DFT results

Compound  Symmetry  Method  Result
Zn₂Ni₄Rb₂O₇  P4₂/mnm, #136  r2SCAN meta-GGA  largest local magnetic moment (spin contribution) 1.600 μ_B
Zn₂HgBeTe₄  C2, #5  PET-OMat-S+D3(BJ) (machine-learned potential)  B_0 49 GPa